Calculated properties

When P42/mnm SnO2(110) on Cmc21 Ag2GeS3(110), fit 2 is calculated with r²SCAN+rVV10 with HSE06 band edges, the Ev(SnO2) - Ev(Ag2GeS3) is -2.53 eV and the Ec(SnO2) - Ec(Ag2GeS3) is -1.30 eV.

We ran r²SCAN+rVV10 with HSE06 band edges on a film of CuTe(001) on NaCl(100) (remark: this method failed a lab check: a barrier's change between two metals on one substrate) and found that its n-SBH is 3.74 eV and its p-SBH is 2.95 eV.

When V3B4(001) on AlN(10-10) is calculated with r²SCAN+rVV10, the minimum interfacial distance is 2.02 Å and the dipole-induced potential shift at the interface is 0.0475 eV.

When a film of ZrMo2(110) on CdF2(110) is calculated with r²SCAN+rVV10 with HSE06 band edges (remark: this method failed a lab check: a barrier's change between two metals on one substrate), the n-SBH is 0.0607 eV and the p-SBH is 5.16 eV.